orthorhombic YRhPt [Imma, #74] / DFT-r2SCAN / asymmetry parameter η of the Y EFG tensor: 0.06 / principal EFG component Vzz at the Pt site: -21.4 ×10²¹ V/m² / asymmetry parameter η of the Pt EFG tensor: 0.14
orthorhombic NbRh₂Au [Pmmn, #59] / DFT-r2SCAN / asymmetry parameter η of the Rh EFG tensor: 0.16
tetragonal TiTaAu [P4/nmm, #129] / DFT-r2SCAN / asymmetry parameter η of the Au EFG tensor: 0.00 / magnitude of the Au quadrupole coupling constant: 240 MHz / Au NQR frequency ν_NQR (highest line): 120 MHz
tetragonal PdV₄S₈ [I4̄m2, #119] / DFT-r2SCAN / asymmetry parameter η of the V EFG tensor: 0.88
monoclinic PdAu₆Zn₂ [C2/m, #12] / DFT-r2SCAN / asymmetry parameter η of the Pd EFG tensor: 0.21
rhombohedral Mn₃PtTe₈ [R3̄m, #166] / r²SCAN+rVV10 / asymmetry parameter η of the Mn EFG tensor: 0.15 / principal EFG component Vzz at the Pt site: 1.13 ×10²¹ V/m² / asymmetry parameter η of the Pt EFG tensor: 0.00
tetragonal Ba₂PtAu₃Ga₄ [P4̄m2, #115] / DFT-r2SCAN / asymmetry parameter η of the Ba EFG tensor: 0.23 / principal EFG component Vzz at the Pt site: 18.5 ×10²¹ V/m² / asymmetry parameter η of the Pt EFG tensor: 0.00
tetragonal NiIr₂O₆ [P4₂/mnm, #136], Mössbauer signal from 193Ir nuclei / DFT-r2SCAN / asymmetry parameter η of the Ir EFG tensor: 0.06
Mg2Ir5CuB2 [P4/mbm] / DFT-r2SCAN / asymmetry parameter η of the B EFG tensor: 0.08
monoclinic LaMg₃Ir [P2₁/m, #11] / DFT-r2SCAN / asymmetry parameter η of the La EFG tensor: 0.48 / principal EFG component Vzz at the Ir site: 32.6 ×10²¹ V/m² / asymmetry parameter η of the Ir EFG tensor: 0.69
tetragonal VRh₂Pt [P4/mmm, #123] / DFT-r2SCAN / asymmetry parameter η of the Rh EFG tensor: 0.28
C10H8Au2Br6N2 [C2/c] / r²SCAN+rVV10 / asymmetry parameter η of the N EFG tensor: 0.90
CoAlIrO6 [P-31c] / r²SCAN+U / asymmetry parameter η of the Co EFG tensor: 0.53
Ca2PdPtGe4 [Amm2] / DFT-r2SCAN / asymmetry parameter η of the Pd EFG tensor: 0.34 / principal EFG component Vzz at the Pt site: -12.0 ×10²¹ V/m² / asymmetry parameter η of the Pt EFG tensor: 0.34
tetragonal CoRh₄Ir₄ [I4/mmm, #139] / DFT-r2SCAN / asymmetry parameter η of the Rh EFG tensor: 0.49
tetragonal MnCuAu₂ [I4/mmm, #139] / DFT-r2SCAN / asymmetry parameter η of the Mn EFG tensor: 0.00
Y2Rh2Ir3B4 [Fmmm] / DFT-r2SCAN / asymmetry parameter η of the Rh EFG tensor: 0.69
orthorhombic Fe₂IrSi [Immm, #71] / DFT-r2SCAN / asymmetry parameter η of the Si EFG tensor: 0.59
tetragonal SrLaPt₂ [P4/mmm, #123] / DFT-r2SCAN / asymmetry parameter η of the Pt EFG tensor: 0.00
monoclinic NbNiAu [C2/m, #12] / DFT-r2SCAN / asymmetry parameter η of the Nb EFG tensor: 0.68
MnIr3 [Pmm2] / DFT-r2SCAN / asymmetry parameter η of the Mn EFG tensor: 0.13
tetragonal Ba₄PdAu [P4/mmm, #123] / DFT-r2SCAN / asymmetry parameter η of the Ba EFG tensor: 0.23 / magnitude of the Ba quadrupole coupling constant: 0.713 MHz / Ba NQR frequency ν_NQR (highest line): 0.360 MHz
tetragonal VFeIr₆ [P4/mmm, #123] / DFT-r2SCAN / asymmetry parameter η of the V EFG tensor: 0.99 / asymmetry parameter η of the Fe EFG tensor: 0.01
orthorhombic MnRh₂IrO₈ [Cmmm, #65] / r²SCAN+U / asymmetry parameter η of the Mn EFG tensor: 0.76 / asymmetry parameter η of the Rh EFG tensor: 0.31